Calculated properties

| crystal | case | method | remark | result |
|---|---|---|---|---|
| AlAs (F-43m) with Si on 3.12% of the Al sites (6.8×10²⁰ cm⁻³) | periodic array of neutral dopants, at the undoped r2SCAN lattice, no spin-orbit coupling | r²SCAN | the same calculation in HSE06 missed its lab check | Fermi energy measured from the top of the valence band 2.071 eV; optical (conductivity) effective mass of electrons 0.453 m_e; unscreened plasma energy ħω_p 1.44 eV |
| Zn2SnO4 (P4122) with In on 6.25% of the Zn sites (1.5×10²¹ cm⁻³) | periodic array of neutral dopants, site beside 6 O, at the undoped r2SCAN lattice, site symmetry 2, no spin-orbit coupling | HSE06 on r²SCAN geometries | this method missed its lab check; another form is close in energy, and other methods may prefer it | Fermi energy measured from the top of the valence band 4.457 eV; optical band gap widening 1.230 eV; optical (conductivity) effective mass of electrons 0.440 m_e; unscreened plasma energy ħω_p 2.20 eV |
| Cl_S-doped cubic ZnS (F-43m) at 6.25% S-site occupancy (1.6×10^21 cm^-3) | periodic dopants in the neutral charge state, lattice vectors of the r2SCAN-relaxed undoped host, spin-orbit effects omitted | LAK on r²SCAN geometries | the same calculation in HSE06 missed its lab check; the sampled k-points may miss some valleys | Fermi energy measured from the top of the valence band 4.156 eV; optical band gap widening 1.113 eV |
| MgZnO2 (Pmc21) with Ga on 6.25% of the Mg sites (1.3×10²¹ cm⁻³) | ordered alloy, periodic array of neutral dopants, at the undoped r2SCAN lattice, no spin-orbit coupling | TASK on r²SCAN geometries | the same calculation in HSE06 missed its lab check | Fermi energy measured from the top of the valence band 4.557 eV; optical band gap widening 0.790 eV; optical (conductivity) effective mass of electrons 0.519 m_e; unscreened plasma energy ħω_p 1.88 eV |
| Zn2SnO4 (P4122):Cl_O 6.25%, 3.1×10²¹ cm⁻³ | periodic array of neutral dopants, site beside 3 Zn and 1 Sn, at the undoped r2SCAN lattice, no spin-orbit coupling | LAK on r²SCAN geometries | the same calculation in HSE06 missed its lab check | Fermi energy measured from the top of the valence band 4.171 eV; optical band gap widening 1.907 eV; optical (conductivity) effective mass of electrons 0.609 m_e; unscreened plasma energy ħω_p 2.64 eV |
| BAs (F-43m) with S on 1.56% of the As sites (5.7×10²⁰ cm⁻³) | periodic array of neutral dopants, at the undoped r2SCAN lattice, no spin-orbit coupling | TASK on r²SCAN geometries | the same calculation in HSE06 missed its lab check | Fermi energy measured from the top of the valence band 1.725 eV; optical (conductivity) effective mass of electrons 0.330 m_e; unscreened plasma energy ħω_p 1.54 eV |